DFT results

SrGeSe3 (No. 12), neutral Ge-on-Sr antisite defect (GeSr), 30-site supercell by mBJ → calculated largest spacing between adjacent energy levels near the Fermi level 1.698 eV, calculated energy gap between occupied and unoccupied states 1.698 eV
Al4ScY3 (No. 123) by GGA-PBEsol → N(E) within ~0.2 eV of E_F 0.367 states/eV per atom, G_VRH 40.50 GPa, Young's modulus E in the Hill approximation 101.8 GPa, elastic tensor component C11 90.05 GPa, elastic tensor component C12 59.05 GPa, elastic tensor component C13 59.35 GPa
Au3BaSi (No. 107), (100) slab, 7.0-Å-thick slab by PET-OMat-S (machine-learned potential) → specific surface energy 0.58 J m-2
ThSi2-type USi2, (100) slab, 5.8-Å-thick slab by HSEsol (remark: doubtful: it includes the strain energy of another functional's geometry) → specific surface energy 1.82 J m-2
Li2HgSiSe4 (I-42m) by GGA-PBEsol → cell volume per atom 23.5 Å^3/atom
PtCuF6 (No. 148) by GGA-PBEsol → lowest Γ-point phonon frequency excluding acoustic modes (imaginary reported as negative) 121.0 cm^-1
Sn7C (P-43m) by LDA (remark: doubtful: it includes the strain energy of another functional's geometry) → mixing energy relative to Sn and C in the Fd-3m structure 418.5 meV per atom
Zn3Pt (No. 59), (100) slab, 8.7-Å-thick slab by r²SCAN → N(E) within ~0.2 eV of E_F 0.316 states/eV per atom